crystal & symmetry & method & remark & B$_{0}$ [GPa] \\
\hline
B2CTe & I-42d & DFT (PBEsol) & - & 174 \\
ordered In$_{0.5}$Al$_{0.5}$P & Pmm2 & DFT (r2SCAN) & - & 79 \\
Sn4Pb & I4/m & PET-OMat-S (machine-learned potential) & - & 41 \\
Cs2Mg2AsSb & P4mm & N12 & - & 14 \\
TiTaMo2 & F-43m & BEEF-vdW & - & 200 \\
La$_{2}$Pt$_{3}$Si & Pmm2 & DFT (r2SCAN) & - & 110 \\
Ga$_{4}$Al$_{2}$BP$_{7}$ & R3m & DFT (PBEsol) & - & 91 \\
Sr$_{3}$CuAg$_{2}$As$_{3}$ & R32 & hybrid DFT (HSE06) & - & 55 \\
VFePtPd & I-4m2 & DFT (PBEsol) & doubtful & 217 \\
AlPS$_{2}$Se$_{2}$ & C2 & DFT-LDA & - & 29 \\
TiCuAg & P6$_{3}$/mmc & DFT (PBEsol) & - & 142 \\
Mg$_{4}$PtAu$_{3}$Ga$_{2}$ & C2 & PET-OMat-S (machine-learned potential) & - & 81 \\